Simulation summary

Ca-Au-Li compound CaAuLi (space group Imm2, No. 44), under 3 GPa pressure by GGA-PBEsol → density of states within about 0.2 eV of the Fermi level 0.469 states/eV per atom
SnSi11 (space group P-4m2) by TPSS → mean electron mass 0.28 electron masses
Hf3Zr3As3PN2 (space group Cm, No. 8) by GGA-PBEsol → volume 16.3 Å³ per atom
titanium molybdenum germanide (TiMoGe) (space group Pmmn, No. 59) by DFT-LDA (remark: doubtful: it includes the strain energy of another functional's geometry) → energy of formation -0.49 eV per atom
Ti-Mn-Rh-Pb compound TiMnRhPb (space group F-43m, No. 216) by HSE → longitudinal speed of sound in a polycrystal 5.318 km/s, transverse speed of sound in a polycrystal 2.959 km/s, elastic Debye temperature 395.4 K
LaYBi2O4Se2 (space group Amm2, No. 38) by DFT-LDA (remark: doubtful: it includes the strain energy of another functional's geometry) → energy of formation -2.24 eV per atom
Al4N3P (space group P-43m, No. 215) by PET-MAD-S 1.6 (machine-learned potential) → energy of formation -1.13 eV per atom
Ru-Co-Ag compound RuCo2Ag (space group P3m1, No. 156), under 6 GPa pressure by PET-OMat-S (machine-learned potential) → lowest optical phonon at the zone centre (negative if imaginary) 68.19 cm⁻¹
Ag-Cu-Pt compound AgCu2Pt (space group P-6m2, No. 187) by PET-OMAD-S (machine-learned potential) → shear modulus (Hill average) 55.38 GPa, Young's modulus (Hill average) 149.2 GPa, elastic constant C11 260.5 GPa, elastic constant C12 141.3 GPa, elastic constant C13 99.93 GPa, elastic constant C33 262.7 GPa
scandium rhodium platinum boride (ScRh2PtB) (space group P4/mmm, No. 123) by r²SCAN → volume 14.0 Å³ per atom
Ta-V-Ga compound TaVGa2 (space group Amm2, No. 38), +0.8% (001) biaxial strain by rev-vdW-DF2 → volume 15.6 Å³ per atom
RuW2AlN4 (space group P3m1) by mBEEF → volume 11.3 Å³ per atom